Crystal	Case	Functional	Remark	Result
amorphous Ga-Zn oxide (Ga:Zn = 1:5)	Zn atom (bonded to 4 O; 3.69 Å from the defect) at interstitial H (charge -1; as a hydroxyl; nearest metals Ga at 2.4 Å, Zn at 2.4 Å, Zn at 2.8 Å, Zn at 3.0 Å and Zn at 3.1 Å)	HSE06 on r²SCAN geometries	such values missed their lab check; a learned potential made the glass; metals trap two of the electrons, and in HSE06 such forms are almost never as stable as charge +1; includes a lasting rearrangement of the glass	⁶⁷Zn quadrupolar coupling constant C_Q 8.9 MHz
a-Ga-Zn-O (cation ratio Ga:Zn = 1:2)	Zn atom (bonded to 4 O at 1.94 to 2.02 Å) (the higher in coupling of 2 such), quenched structure 7, no defects	r2SCAN	such values missed their lab check; a learned potential made the glass	⁶⁷Zn quadrupolar coupling constant C_Q 25.6 MHz; electric field gradient asymmetry parameter 0.34